| crystal | space group | theory | result |
|---|---|---|---|
| AuCuInSc | F$\bar{4}$3m | r²SCAN | average Bader charge of Sc 1.58 e; average Bader charge of Cu -0.46 e; average Bader charge of Au -1.36 e; average Bader charge of In 0.25 e |
| Ca2Ga3Al5 | P-4m2 | r²SCAN | average Bader charge of Ca 1.38 e; average Bader charge of Ga -1.14 e; average Bader charge of Al 0.13 e |
| Ba$_2$O$_6$PdTa | Fm$\bar{3}$m | r²SCAN | average Bader charge of Ba 1.60 e; average Bader charge of Pd 1.31 e; average Bader charge of Ta 2.91 e; average Bader charge of O -1.24 e |
| CaLi$_2$O$_7$Ta$_2$ | I4/mmm | r²SCAN | average Bader charge of Li 0.91 e; average Bader charge of Ca 1.66 e; average Bader charge of Ta 3.04 e; average Bader charge of O -1.36 e |
| PdTe$_6$V$_2$ | C2/m | r2SCAN+rVV10 | average Bader charge of Pd -0.16 e; average Bader charge of V 1.11 e; average Bader charge of Te -0.34 e |
| Hf$_2$Rh$_4$Si$_4$Zr | Immm | r²SCAN | average Bader charge of Hf 1.71 e; average Bader charge of Zr 1.67 e; average Bader charge of Rh -1.12 e; average Bader charge of Si -0.15 e |
| C$_5$H$_5$Br$_3$GaN | P2$_1$/c | r2SCAN+rVV10 | average Bader charge of N -1.41 e; average Bader charge of H 0.11 e; average Bader charge of Ga 1.49 e; average Bader charge of C 0.20 e; average Bader charge of Br -0.54 e |
| BGa$_2$Pd$_6$ | Fm$\bar{3}$m | r²SCAN | average Bader charge of Pd -0.27 e; average Bader charge of Ga 0.62 e; average Bader charge of B 0.40 e |
| Cl$_2$TeTl$_4$ | I$\bar{4}$2d | r2SCAN+rVV10 | average Bader charge of Tl 0.56 e; average Bader charge of Te -0.78 e; average Bader charge of Cl -0.73 e |
| Cu$_3$MgY$_3$ | Cmcm | r²SCAN | average Bader charge of Y 1.46 e; average Bader charge of Mg 1.06 e; average Bader charge of Cu -1.81 e |
| C$_{11}$H$_6$Fe$_3$N$_2$O$_8$S$_2$ | P$\bar{1}$ | r2SCAN+rVV10 | average Bader charge of Fe 0.83 e; average Bader charge of C 0.88 e; average Bader charge of O -1.19 e; average Bader charge of N -1.28 e; average Bader charge of H 0.19 e; average Bader charge of S -0.61 e |
| Fr$_2$P$_2$Sn | Ibam | r2SCAN+rVV10 | average Bader charge of Fr 0.75 e; average Bader charge of Sn 0.91 e; average Bader charge of P -1.21 e |
| C$_2$GaGeNb$_4$ | P$\bar{6}$m2 | r²SCAN | average Bader charge of Nb 1.34 e; average Bader charge of Ga -0.71 e; average Bader charge of Ge -0.90 e; average Bader charge of C -1.86 e |
| RhIr2Cu | P4mm | r²SCAN | average Bader charge of Rh -0.07 e; average Bader charge of Ir -0.07 e; average Bader charge of Cu 0.22 e |
| Cl$_3$Cs$_3$F$_2$Rb$_2$ | I4/mmm | r2SCAN+rVV10 | average Bader charge of Cs 0.86 e; average Bader charge of Rb 0.88 e; average Bader charge of Cl -0.86 e; average Bader charge of F -0.88 e |
| Fr$_2$O$_7$P$_2$Sr | C2/c | r²SCAN | average Bader charge of Fr 0.89 e; average Bader charge of Sr 1.71 e; average Bader charge of P 3.85 e; average Bader charge of O -1.60 e |
| Y5IrAu4 | P4/mmm | r²SCAN | average Bader charge of Y 1.73 e; average Bader charge of Ir -1.94 e; average Bader charge of Au -1.67 e |
| Pd$_{12}$Sn$_3$Te | P4/mmm | r²SCAN | average Bader charge of Pd -0.24 e; average Bader charge of Sn 0.87 e; average Bader charge of Te 0.29 e |
| Co$_2$ScZr | P4/mmm | r²SCAN | average Bader charge of Sc 1.46 e; average Bader charge of Zr 1.36 e; average Bader charge of Co -1.41 e |
| Ba$_3$I$_8$Tl$_2$ | C2/m | r2SCAN+rVV10 | average Bader charge of Tl 0.61 e; average Bader charge of Ba 1.50 e; average Bader charge of I -0.72 e |
| Mo$_3$O$_{12}$Sr$_4$Ti | P2/m | r2SCAN+U | average Bader charge of Sr 1.63 e; average Bader charge of Ti 2.36 e; average Bader charge of Mo 2.34 e; average Bader charge of O -1.33 e |
| Cl$_6$Cs$_2$RbV | Fm$\bar{3}$m | r2SCAN+U+rVV10 | average Bader charge of Cs 0.89 e; average Bader charge of Rb 0.84 e; average Bader charge of V 1.80 e; average Bader charge of Cl -0.74 e |
| Cr$_4$V$_5$Zn | P4/mmm | r²SCAN | average Bader charge of V 0.51 e; average Bader charge of Cr -0.45 e; average Bader charge of Zn -0.75 e |
| C$_{14}$H$_{13}$AuCl$_2$N$_4$O$_2$ | P$\bar{1}$ | r2SCAN+rVV10 | average Bader charge of Au 0.94 e; average Bader charge of C 0.42 e; average Bader charge of O -1.23 e; average Bader charge of N -1.26 e; average Bader charge of H 0.12 e; average Bader charge of Cl -0.45 e |